NbSbTe (C2/m) / r²SCAN+rVV10 / compression modulus 74 GPa
perovskite RhCaO₃ (Pnma) / r2SCAN / G 76 GPa / elastic modulus 201 GPa